formula  space group  system  functional  remark  work function φ [eV]
tetragonal Ti₅TaIn₄ (101)  P4/mmm, No. 123  11.7 Å film  r2SCAN  -  3.82
orthorhombic Ag₇Zn₂Ga₂ (010)  Imm2, No. 44  17.6 Å film  r2SCAN  -  4.28
Zr2SSe3  -  As substituting for Se (site 3 of 3) in a sheet, 1 in 18  HSE06  doubtful: the k-mesh, or the interpolation on it, may be too coarse  6.07
monoclinic Hf₃TaNb₂C₆ (010)  C2/m, No. 12  9.6 Å film  HSE12s  -  3.57
Y2Mo2Ge2C  C2/m  (100) surface, 4.6 Å film  HSE06  -  3.51
orthorhombic V₃C (010)  Pnma, No. 62  13.1 Å film  r2SCAN+rVV10  -  4.07
tetragonal HfPd₅Cu₂ (100)  I4/mmm, No. 139  4.0 Å film  PBEsol  -  4.87
Ti2MoAl3  Cmmm  (100) surface, 6.1 Å film  HSE06  -  4.31
YScPt2  Fm-3m  (110) surface, 4.8 Å film  HSE06  -  3.06
orthorhombic Hf₂TaNbGe₂ (001)  Immm, No. 71  22.0 Å film  vdW-DF-cx  -  3.37
tetragonal Nb₂W (001)  I4/mmm, No. 139  19.4 Å film  SG4  -  3.80
tetragonal Mo₄BSi (101)  P4/mcc, No. 124  7.4 Å film  r2SCAN+SOC  -  4.26